First-principles data

O-Hf3 dangling bond near the amorphous-HfO2/monolayer-WS2 heterointerface, 1.8 Å into the amorphous HfO2 from interface 1, total charge 0, reaction: O-H + H′2 → O-H′ + HH′ | r2SCAN+rVV10 (remark: one path at one site in one model; an end point may not be fully relaxed; the path dips below its end; not checked against measurements) | energy of the final state with respect to the neutral passivated site alone and a free H2 molecule -0.04 eV